DFT results

Task: estimate the PBEsol result for HfV2TiO8 (hafnium vanadium titanium oxide) (space group #6).
Answer: V–neighbour distance averaged over the 5 closest atoms 1.864 angstrom